First-principles data

DD-RSH-CAM run on tetragonal scheelite BiVO4, interstitial vanadium finished: (5+/4+) thermodynamic transition level above the valence band edge = 1.01 eV, (5+/4+) thermodynamic transition level below the conduction band edge = 2.90 eV
r²SCAN+rVV10 with HSE06 band edges run on 2H-WS2 (P63/mmc, No. 194), substitutional Sb on the W site, at the chemical potential limit most favorable to the defect (remark: further charges may be stable) finished: formation energy with the Fermi level at midgap = 3.45 eV